Calculated properties

With HSE06 on r2SCAN+rVV10 geometries, we obtain for layered hexagonal (held flat) AlN with O on 6.25% of anion sites and compensating vacancies on 2.08% of cation sites (clamped to the wurtzite phase's (0001) plane at 0% biaxial strain, Al47N45O3 cell) (remark: this method missed its lab check) a calculated bandgap energy (counting any defect levels) of 5.02 eV.
Calculations on antipolar orthorhombic (Pbca) ZrO2 with La on 6.25% of the cation sites and Nb on 6.25% of the cation sites (clamped to the polar phase's (001) plane at +2% biaxial strain, in its own lowest orientation, one quasi-random Zr28La2Nb2O64 cell) with HSE06 on r2SCAN+rVV10 geometries (remark: not checked against measurements) yield a calculated bandgap energy (counting any defect levels) of 4.46 eV.
With r2SCAN+rVV10, we obtain for monolayer HfSe₂ supported by a polar CuBiP₂Se₆ monolayer (√3×√3 HfSe₂ on the Cu side of the 1×1 polar layer, rotated 30°, polar layer strained to match and polarized toward the interface) (remark: not checked against measurements) a calculated bandgap energy of 0.74 eV.
Calculations on Pca2₁ HfO₂ with 12.5% Ho on cation sites, compensated by vacancies on 3.12% of O sites (0 GPa, Hf₂₈Ho₄O₆₂ quasirandom supercell, single configuration) with hybrid DFT (HSE06) (remark: not checked against measurements; 4f levels left out) yield a calculated bandgap energy (counting any defect levels) of 5.43 eV.